cubic Au (Fm-3m); GGA-PBE; lattice parameter a 4.157 angstrom; mass density 18.21 g/cm³; mean NN distance 2.939 angstrom; vs experiment: a = 4.07 Å (face-centered cubic, 293 K, printed as angstrom, possibly old kX scale), density 19.3 g/cm³ (pure)
Sb4Se3Te3, sheet, +2.25% uniaxial strain along a shortest lattice vector; GGA-PBE; lattice parameter a 4.288 angstrom; unit-cell parameter b 7.218 angstrom; mean NN distance 2.916 angstrom; height difference Δz between the highest and lowest atoms 7.223 angstrom; minimum first-shell coordination distance d_min of Sb 2.800 angstrom; maximum distance from Sb to its first-shell neighbors 3.164 angstrom